HSE06 predicts that SrCaMgSe3 (space group C2/c) has a min. optical phonon freq. at Γ (imag. as negative) of -72.58 1/cm.

LDA gives GaIn4P2As3 (space group I-4m2) a min. optical phonon freq. at Γ (imag. as negative) of 43.37 1/cm.

rVV10 gives ordered SnS0.5Se1.5 (space group Pm) a min. optical phonon freq. at Γ (imag. as negative) of 56.83 1/cm.

PET-MAD-S 1.6 (machine-learned potential) gives TiV2Si2C5 (space group P3m1) a min. optical phonon freq. at Γ (imag. as negative) of 103.0 1/cm.

HSE06 predicts that Al7NP6 (space group I-4m2) has a min. optical phonon freq. at Γ (imag. as negative) of 83.48 1/cm.

PBEsol predicts that diruthenium trioxide (Ru2O3) (space group C2/c) has a min. optical phonon freq. at Γ (imag. as negative) of -83.87 1/cm.

r²SCAN predicts that ScTiPt4Al2 (space group P4/mmm) has a min. optical phonon freq. at Γ (imag. as negative) of -56.66 1/cm.

PBEsol gives Mn2PtGe (space group P4/mmm) a min. optical phonon freq. at Γ (imag. as negative) of 132.4 1/cm.

LDA gives YCuTl5 (space group P4/mmm) a min. optical phonon freq. at Γ (imag. as negative) of 45.54 1/cm.

PBEsol gives NiAu (space group P4/nmm) a min. optical phonon freq. at Γ (imag. as negative) of 77.20 1/cm.

PET-OMAD-S (machine-learned potential) gives L12 NbIr3 (+3% strain along the [111] axis, no transverse cell relaxation) a min. optical phonon freq. at Γ (imag. as negative) of 114.0 1/cm.

r2SCAN+D3(BJ) predicts that aluminium monoselenide (AlSe) (space group R-3m) has a min. optical phonon freq. at Γ (imag. as negative) of 66.40 1/cm.